Computed values

According to DFT (PBEsol), Ga<sub>4</sub>N<sub>3</sub>P in R3m has a formation energy of -0.3 eV/atom.

According to r2SCAN meta-GGA, Mg<sub>2</sub>RhIn in Cmcm has a formation energy of -0.4 eV/atom.

According to PET-MAD-S 1.6 (machine-learned potential), SnCd3Se4 in I-42m has a formation energy of -0.6 eV/atom.

At the DFT (PBEsol) level, Sc<sub>4</sub>Al<sub>2</sub>As<sub>5</sub>Se in P1 shows a formation energy of -1.0 eV/atom.

According to r2SCAN+D3(BJ), Sr<sub>2</sub>Rh in Fm-3m has a formation energy of -0.1 eV/atom.

According to PET-OMAD-S (machine-learned potential), Ba2SbSnP in P21/m has a formation energy of -0.8 eV/atom.

According to DFT (PBEsol), Y<sub>2</sub>AlIr<sub>3</sub> in R-3m has a formation energy of -0.9 eV/atom.

According to MS2, KLi2As in Pmmn (remark: doubtful: it includes the strain energy of another functional's geometry) has a formation energy of -0.6 eV/atom.

According to PET-OMat-S (machine-learned potential), Zr<sub>3</sub>Fe<sub>2</sub>Cu in P4/mmm has a formation energy of -0.2 eV/atom.

At the rev-vdW-DF2 level, Sn3S2SeTe3 in R3 shows a formation energy of -0.2 eV/atom.

At the TPSS level, Ta<sub>4</sub>W<sub>3</sub>Ir in Pmmm shows a formation energy of -0.2 eV/atom.

At the SevenNet-l3i5 (machine-learned potential) level, a sheet of Ti2Pt3Se10 in C2/m (1 layer) (remark: doubtful: it includes the strain energy of another functional's geometry) shows a formation energy of -0.7 eV/atom.

According to SOGGA, Zr<sub>5</sub>Mo in P4/mmm (remark: doubtful: it includes the strain energy of another functional's geometry) has a formation energy of 0.0 eV/atom.

According to DFT (PBEsol), Ta<sub>2</sub>TiSiC<sub>4</sub> in P3m1 has a formation energy of 0.0 eV/atom.

At the OFR2 level, TiW<sub>2</sub>Al<sub>9</sub> in Fmmm (remark: doubtful: it includes the strain energy of another functional's geometry) shows a formation energy of -0.3 eV/atom.

At the r2SCAN meta-GGA level, V<sub>2</sub>W<sub>4</sub>CN<sub>5</sub> in P3m1 shows a formation energy of -0.6 eV/atom.

At the DFT-LDA level, Hf<sub>2</sub>TiVTa<sub>4</sub>Ge<sub>4</sub> in Amm2 (remark: doubtful: it includes the strain energy of another functional's geometry) shows a formation energy of -0.4 eV/atom.

At the optB88-vdW level, Mg<sub>3</sub>RhPt<sub>2</sub> in P-3m1 (remark: doubtful: it includes the strain energy of another functional's geometry) shows a formation energy of -0.7 eV/atom.

At the r2SCAN meta-GGA level, Ca<sub>3</sub>HfZr<sub>2</sub>N<sub>6</sub> in C2/m shows a formation energy of -1.8 eV/atom.

According to HSE06 hybrid DFT, Sc<sub>2</sub>RuPd in P4/mmm (remark: doubtful: it includes the strain energy of another functional's geometry) has a formation energy of -1.0 eV/atom.

At the HSE06 hybrid DFT level, Sc<sub>3</sub>RhGaAl<sub>2</sub>Ge<sub>2</sub> in Amm2 shows a formation energy of -1.0 eV/atom.

At the HSE06 hybrid DFT level, Na<sub>9</sub>TaV<sub>2</sub>Te<sub>12</sub> in P3m1 shows a formation energy of -0.7 eV/atom.

According to HSE06 hybrid DFT, Pb<sub>3</sub>Zn<sub>2</sub>S<sub>2</sub>Te<sub>3</sub> in Cm has a formation energy of -0.5 eV/atom.

According to rev-vdW-DF2, HfPt2Se4TeS in P1 has a formation energy of -0.7 eV/atom.